DFT results

compound, symmetry, case, method, remark, principal ⁹¹Zr hyperfine value (smallest in size) [MHz], principal ⁹¹Zr hyperfine value (middle in size) [MHz], principal ⁹¹Zr hyperfine value (largest in size) [MHz]
monoclinic ZrO2, P21/c, "Nb on Zr's site next to Sr on Zr's site, charge 0, spin 1/2, about C1 symmetry, nucleus: Zr with 7 O at 2.03 to 2.25 Å, 3.12 Å from the atom with the most spin", HSE06 hybrid DFT, this charge is never the stable one; the isotropic part is numerically unsure by about 3 MHz; the isotropic part lacks core polarization, 4.12, 4.15, 4.69